Computed values

| Crystal | Symmetry | Case | Method | Result |
|---|---|---|---|---|
| BaSrHfSnO6 | P42/mmc | -4.5% biaxial strain in the (001) plane, other dimensions held | PET-MAD-S 1.6 (machine-learned potential) | E(ε) − E(0) 84.75 meV atom⁻¹; mean in-plane normal stress in the tension-positive convention -24.38 GPa |
| MnO<sub>2</sub> | P4<sub>2</sub>nm | (001)-plane biaxial strain: -1.5% | PET-OMat-S (machine-learned potential) | E(ε) − E(0) 4.726 meV atom⁻¹; mean in-plane normal stress in the tension-positive convention -5.324 GPa |
| CrVO<sub>4</sub> | P-42<sub>1</sub>m | (100)-plane biaxial strain: -1.2% | PET-OMat-S (machine-learned potential) | E(ε) − E(0) 2.390 meV atom⁻¹; mean in-plane normal stress in the tension-positive convention -3.181 GPa |
| Si<sub>6</sub>GeSn<sub>5</sub> | P3m1 | (0001)-plane biaxial strain: -2% | DFT (PBE) | E(ε) − E(0) 10.04 meV atom⁻¹; mean in-plane normal stress in the tension-positive convention -3.036 GPa |
| hexagonal GeSb<sub>4</sub>Te<sub>7</sub> | - | (0001)-plane biaxial strain: +1% | rVV10 | E(ε) − E(0) 1.332 meV atom⁻¹; mean in-plane normal stress in the tension-positive convention 0.644 GPa |
| Al<sub>5</sub>InN<sub>6</sub> | P-3m1 | +1.8% shear, axes [1-100] and [0001] | SevenNet-0 (machine-learned potential) | E(ε) − E(0) 1.258 meV atom⁻¹; shear stress 2.465 GPa |
| ordered CdS<sub>0.5</sub>Se<sub>0.5</sub> | P4/mmm | [001] axis strained uniaxially by +0.8% | PBEsol+D3 | E(ε) − E(0) 0.645 meV atom⁻¹; uniaxial stress (+ tensile, − compressive) 1.114 GPa |
| ordered PbS<sub>0.5</sub>Se<sub>0.5</sub> | R-3m | ε<sub>biax</sub> = +4.5% in the (0001) plane, all other strains zero | PET-MAD-S 1.6 (machine-learned potential) | E(ε) − E(0) 37.18 meV atom⁻¹; mean in-plane normal stress in the tension-positive convention 4.300 GPa |
| 2H-SnS2 | P-3m1 | -0.5% uniaxial strain along [1-100] | PBE+D3(BJ) | E(ε) − E(0) 0.211 meV atom⁻¹; uniaxial stress (+ tensile, − compressive) -0.570 GPa |
| Zn3SSe2 | I-4m2 | -3% uniaxial strain along [001] | r2SCAN meta-GGA | E(ε) − E(0) 3.383 meV atom⁻¹; uniaxial stress (+ tensile, − compressive) -1.527 GPa |
| SnWO5 | Pmn21 | +1.6% uniaxial strain along [001] | PET-OMAD-S (machine-learned potential) | E(ε) − E(0) 1.558 meV atom⁻¹; uniaxial stress (+ tensile, − compressive) 2.203 GPa |
| ordered Ge<sub>0.5</sub>Si<sub>0.5</sub>O<sub>2</sub> | Cmmm | +1.5% shear, axes [010] and [100] | DFT (PBEsol) | E(ε) − E(0) 0.394 meV atom⁻¹; shear stress 1.012 GPa |
| Au<sub>10</sub>InBi | C2 | (100)-plane biaxial strain: -1% | PET-OMat-S (machine-learned potential) | E(ε) − E(0) 0.947 meV atom⁻¹; mean in-plane normal stress in the tension-positive convention -0.795 GPa |
| NbSe<sub>2</sub> | - | free-standing 2D crystal, +2% uniaxial strain along the shortest lattice vector, other dimensions fixed | PET-OMAD-S (machine-learned potential) | E(ε) − E(0) 2.833 meV atom⁻¹; uniaxial stress as force per unit width (positive for tension) 1.315 N/m |
| Ga<sub>2</sub>AlN<sub>3</sub> | P3m1 | (0001)-plane biaxial strain: +2% | PET-MAD-S 1.6 (machine-learned potential) | E(ε) − E(0) 12.53 meV atom⁻¹; mean in-plane normal stress in the tension-positive convention 8.785 GPa |
| Sb<sub>2</sub>Se<sub>2</sub>Te | R3m | (0001)-plane biaxial strain: -1% | PET-OMat-S+D3(BJ) (machine-learned potential) | E(ε) − E(0) 0.997 meV atom⁻¹; mean in-plane normal stress in the tension-positive convention -0.594 GPa |
| In<sub>5</sub>Sb<sub>4</sub>Bi | Imm2 | ε<sub>biax</sub> = +1.5% in the (001) plane, all other strains zero | DFT (PBEsol) | E(ε) − E(0) 4.277 meV atom⁻¹; mean in-plane normal stress in the tension-positive convention 1.265 GPa |
| anatase TiO<sub>2</sub> | I4<sub>1</sub>/amd | (001)-plane biaxial strain: -1.2% | DFT (PBE) | E(ε) − E(0) 2.793 meV atom⁻¹; mean in-plane normal stress in the tension-positive convention -3.073 GPa |
| rock-salt ZrN | Fm-3m | +3% uniaxial strain along [001], other dimensions held | PET-MAD-S 1.6 (machine-learned potential) | E(ε) − E(0) 14.26 meV atom⁻¹; uniaxial stress (+ tensile, − compressive) 11.96 GPa |
| In<sub>5</sub>GaN<sub>6</sub> | P3m1 | [0001] axis strained uniaxially by -0.5% | PET-MAD-S 1.6 (machine-learned potential) | E(ε) − E(0) 0.217 meV atom⁻¹; uniaxial stress (+ tensile, − compressive) -0.953 GPa |
| GeTi<sub>3</sub>O<sub>8</sub> | P312 | uniaxial ε_[0001] = -4.5%, ε<sub>⊥</sub> = 0 | r2SCAN meta-GGA | E(ε) − E(0) 12.34 meV atom⁻¹; uniaxial stress (+ tensile, − compressive) -3.925 GPa |
| MgAl<sub>2</sub>O<sub>4</sub> | R3m | (0001)-plane biaxial strain: -1% | rigid-ion Morse (force field) | E(ε) − E(0) 2.531 meV atom⁻¹; mean in-plane normal stress in the tension-positive convention -4.425 GPa |
| ordered InTe<sub>0.25</sub>Se<sub>0.5</sub>S<sub>0.25</sub> | Fmm2 | (001)-plane biaxial strain: -4.5% | DFT-LDA | E(ε) − E(0) 28.17 meV atom⁻¹; mean in-plane normal stress in the tension-positive convention -4.159 GPa |
| orthorhombic Ru<sub>2</sub>Si<sub>3</sub> | - | +1.8% shear, axes [001] and [100] | SevenNet-0+D3(BJ) (machine-learned potential) | E(ε) − E(0) 0.853 meV atom⁻¹; shear stress 1.120 GPa |